Computed values

RPBE predicts that diffusion of the interstitial B along the (211) twin boundary in C11b WSi2 (remark: not checked against measurements; some host atoms leave their sites in the lowest form) has a segregation energy from the same defect in bulk WSi2 (negative if bound) of -1.64 eV.